Simulation summary

crystal  symmetry  method  NN U–O separation [Å]  NN Pu–O separation [Å]  NN K–O separation [Å]
PuU3K4O12  #12  r2SCAN+U  2.05  2.21  3.00